| Crystal | Space group | Method | Result |
|---|---|---|---|
| Sc-Mg-In compound Sc5MgIn2 | Amm2 | DFT-r2SCAN | saturation magnetisation μ_0M_s 0.16 T; spin polarization at the Fermi level 61 % |
| plutonium copper silicide Pu2CuSi2 | C2/m | DFT-r2SCAN | n(Pu 6d) per atom summed over filled states 2.5; mean energy of the filled plutonium 6d states measured from the Fermi level -2.88 eV; n(Pu 5f) per atom summed over filled states 5.3; mean energy of the filled plutonium 5f states measured from the Fermi level -1.14 eV; n(Cu 3d) per atom summed over filled states 9.6; mean energy of the filled copper 3d states measured from the Fermi level -3.53 eV |
| palladium aluminum silicide Pd8AlSi2 | C2/m | DFT-r2SCAN | imaginary part of the interband dielectric function at 0.5 eV 70; imaginary part of the interband dielectric function at 0.75 eV 44; imaginary part of the interband dielectric function at 1 eV 23; imaginary part of the interband dielectric function at 1.25 eV 18; imaginary part of the interband dielectric function at 1.5 eV 17; imaginary part of the interband dielectric function at 2 eV 17 |
| calcium nickel aluminum silicide Ca2Ni6AlSi | R-3 | DFT-r2SCAN | shortest Ni–Si bond length 2.26 Å; shortest Ni–Al bond length 2.43 Å; shortest Ca–Ni bond length 2.91 Å |